| compound | case | theory | remark | result |
|---|---|---|---|---|
| antipolar Pbca Hf₀.₅Zr₀.₅O₂ (211) slab in vacuum (5 cation layers) | indexed using lattice parameters 10.0, 5.2 and 5.1 Å, alternating planes of hafnium and zirconium, uptake of 3 HF per 90 Å² cell on each face | r²SCAN+rVV10 | not checked against measurements; sensitive to the arrangement of H | spacing between cation layers 1 and 2 (counted from the face with the higher vacuum level) 2.959 Å; spacing between cation layers 2 and 3 (counted from the face with the higher vacuum level) 2.948 Å; spacing between cation layers 3 and 4 (counted from the face with the higher vacuum level) 2.945 Å; spacing between cation layers 4 and 5 (counted from the face with the higher vacuum level) 2.951 Å |
| gaseous IrF4 | name: iridium tetrafluoride | binary-encounter-Bethe (BEB) theory on G0W0 levels//ωB97X-D3(BJ) | not checked against measurements | total electron-impact ionization cross section at 15 eV 0.226 Å²; total electron-impact ionization cross section at 20 eV 1.62 Å²; total electron-impact ionization cross section at 30 eV 4.60 Å²; total electron-impact ionization cross section at 50 eV 7.69 Å²; total electron-impact ionization cross section at 70 eV 8.96 Å²; total electron-impact ionization cross section at 100 eV 9.55 Å² |